Calculated properties

r²SCAN+rVV10 run on petzite AuAg3Te2 (3 2 1) finished: surface formation energy = 0.53 J/m²
DFT (r2SCAN) run on monoclinic FePS (1 0 0) in P2_1/c, spin-unpolarized finished: surface formation energy = 1.13 J/m²
DFT (r2SCAN) run on rock-salt InN (1 0 0) finished: surface formation energy = 1.00 J/m²
r²SCAN+rVV10 run on MnP-type PtGe in Pnma, (001) surface finished: surface formation energy = 1.40 J/m²